Computed values

v2-sregTM run on calcium zirconium oxide in R-3c, No. 167 finished: directionally averaged hole effective mass (harmonic mean) = 0.772 mₑ